{"formula": "a 5-atom Ta cluster on α-cristobalite SiO2(101) with 2.4 OSiMe3 and 2.4 OH per nm²", "case": "lowest form found, unreacted with the surface", "xc": "rev-vdW-DF2", "remark": "the same calculation in r2SCAN+rVV10 missed its lab check; an atom lies within the surface; may include a change of the surface itself; rests on an intact structure that is metastable against reacting with the surface; a cluster reacted with the surface in this method; the flat form isn't level", "energy released per atom when isolated adatoms aggregate into the cluster (positive if exothermic) [eV]": 4.45, "reaction energy for cluster(N) → cluster(N−1) + isolated adatom, all adsorbed [eV]": 6.19}
{"formula": "monoclinic HfO2", "sg": "P21/c", "case": "Mg on Hf's site next to S on O's site, charge -2, on the O site with 3 Hf at 2.04 to 2.14 Å", "xc": "r²SCAN", "net Bader charge of one hafnium atom located 3.1 Å from the center of the defect, for the higher-valued of 2 kinds of site there [e]": 2.63, "Bader charge of one Hf atom 3.2 Å from the defect center [e]": 2.65, "Bader charge of one Hf atom 3.4 Å from the defect center [e]": 2.54, "Bader charge of one O atom 3.4 Å from the defect center [e]": -1.35, "Bader charge of one O atom 3.7 Å from the defect center [e]": -1.35, "Bader charge of one Hf atom 3.9 Å from the defect center [e]": 2.63}